First-principles data

a single Si adatom on Ag(110) / r2SCAN+rVV10 (remark: this method missed its lab check on barriers) / lowest-barrier direction's hop activation energy 0.297 eV / ΔE_hop, second easiest direction 1.297 eV / energy barrier for the exchange mechanism with a surface atom 0.284 eV
one adsorbed Y atom on an Cu(100) substrate / GGA-PBEsol (remark: the same calculation in r2SCAN+rVV10 missed its lab check on barriers) / lowest-barrier direction's hop activation energy 0.298 eV
adsorbed Co monomer on Si(100)-(2×1) with one Cl at each end of every surface dimer / GGA-PBEsol (remark: the same calculation in r2SCAN+rVV10 missed its lab check on barriers; it lies within the top layers, so is no ordinary adatom; the saddle lies beneath the surface; functionals disagree on its spin) / lowest-barrier direction's hop activation energy 1.345 eV